Computed values

MgTi4N5 [I4/m], partner: Cu(111), face: (0 0 1) / r²SCAN+rVV10 / r2SCAN+rVV10 work of adhesion W<sub>ad</sub> with Cu(111): 1.67 J m-2 / r2SCAN+rVV10 wetting ratio with Cu(111): 0.45 / γ<sub>int</sub> with Cu(111) (r²SCAN+rVV10): 1.90 J m-2
Mn5Si3-type Zr<sub>5</sub>Si<sub>3</sub> / r²SCAN+rVV10 / r2SCAN+rVV10 work of adhesion W<sub>ad</sub> with Cu(111): 3.36 J m-2
Zr2Ni2Si3 [C2/m], partner: Cu(111) / r²SCAN+rVV10 / r2SCAN+rVV10 work of adhesion W<sub>ad</sub> with Cu(111): 2.82 J m-2 / r2SCAN+rVV10 wetting ratio with Cu(111): 0.76 / γ<sub>int</sub> with Cu(111) (r²SCAN+rVV10): 0.99 J m-2
rhombohedral Ti<sub>5</sub>Zn<sub>2</sub>C<sub>3</sub> [#166] / r²SCAN+rVV10 / r2SCAN+rVV10 work of adhesion W<sub>ad</sub> with Cu(111): 4.16 J m-2